| Formula | Case | Method | Remark | Highest phonon wavenumber at q = 0 (without LO–TO splitting) [cm⁻¹] |
|---|---|---|---|---|
| half-Heusler VNiSb | under an applied pressure of 2.5 GPa | PBEsol | without LO-TO splitting | 238 |